DFT results

At the r²SCAN level, monoclinic ordered HfTa0.5Nb0.5CrN3 (C2) shows a total magnetic moment per atom of 0.44 μB/atom. At the optPBE-vdW level, cubic ZnCoRhTa (1 1 0) (F-43m) (4.2 Å thick) shows a total magnetic moment per atom of 0.00 μB/atom. At the PBEsol level, AlMn2B2 MAB phase shows a total magnetic moment per atom of 0.12 μB/atom. According to r²SCAN, tetragonal Co3Fe (I4/mmm) has a total magnetic moment per atom of 2.04 μB/atom.